Task: estimate the RPBE at r²SCAN's lattice result for F on O's site in monoclinic HfO2 [P21/c] (charge +1, at a 3-fold site of O, C1 symmetry).
Answer: average distance between the defect F atom and 2 neighboring Hf atoms 2.170 angstrom